VRbI3 (space group P63/mmc) / SCAN+rVV10 (remark: not the ground state) / E_f: -1.4 eV per atom
BaCdO2 (space group P3121) / optPBE-vdW / E_f: -2.0 eV per atom
In4AlP4Sb (space group Imm2) / BLYP / E_f: -0.3 eV per atom
AlCu4Sc (space group F-43m) / LDA / E_f: -0.3 eV per atom
Hf2CuGa (space group Amm2) / N12 / E_f: -0.3 eV per atom
ScSi2 (space group P6/mmm) / r²SCAN / E_f: -0.4 eV per atom
HfK2F4Br2 (space group C2/m) / LDA (remark: doubtful: it includes the strain energy of another functional's geometry) / E_f: -3.1 eV per atom
Li3NaSe2 (space group P-4m2) / r²SCAN / E_f: -1.4 eV per atom